First-principles data

Formula & Space group & Case & Method & Average DOS within approximately ±0.4 eV of the Fermi level [states/eV per atom] \\
\hline
Zr3SnTe8 & P63mc & neutral Sn-on-Te antisite (site 4 of 4), 24-atom cell & PBEsol & 0.451 \\
Pt2In3 & P-3m1 & Mg substituting for In (6-fold site), 1 in 18 & r2SCAN-L & 0.245 \\